First-principles data

| Formula | Space group | Method | Density of states within about 0.2 eV of the Fermi level [states/eV per atom] | Mean Fermi velocity [10⁵ m/s] |
|---|---|---|---|---|
| ZrZn2Ge | I4/mmm | rev-vdW-DF2 | 0.491 | 4.844 |